1. C14 Be₂Mo (P6₃/mmc): r²SCAN rms displacement of Mo along c at 298 K 0.047 angstrom, 298 K rms displacement ⟨u_⊥c²⟩^(1/2) of molybdenum atoms 0.048 angstrom, rms displacement of Be along c at 298 K 0.072 angstrom, 298 K rms displacement ⟨u_⊥c²⟩^(1/2) of beryllium atoms 0.070 angstrom